First-principles data

When cubic Ga₆Ba₄O₁₂S (I4̄3m) is calculated with r2SCAN meta-GGA, the closest Ga–O contact distance is 1.83 angstrom, the closest Ba–O contact distance is 2.65 angstrom and the closest Ba–S contact distance is 3.12 angstrom.